First-principles data

In2LaSr3 (Pmc2_1, orthorhombic) by r2SCAN -> 5d-projected electron count per La site in the occupied bands 2.2, occupied La 5d band center relative to the Fermi level -0.98 eV, 4f-projected electron count per La site in the occupied bands 0.1, occupied La 4f band center relative to the Fermi level -0.52 eV, 5s-projected electron count per In site in the occupied bands 1.5, occupied In 5s band center relative to the Fermi level -5.01 eV
UPaLi2O6 (R-3, rhombohedral) by r2SCAN -> 6d-projected electron count per Pa site in the occupied bands 1.6, VBM-referenced center of mass of the occupied Pa 6d partial DOS -4.70 eV, 5f-projected electron count per Pa site in the occupied bands 1.5, VBM-referenced center of mass of the occupied Pa 5f partial DOS -3.42 eV, 6d-projected electron count per U site in the occupied bands 1.6, VBM-referenced center of mass of the occupied U 6d partial DOS -4.73 eV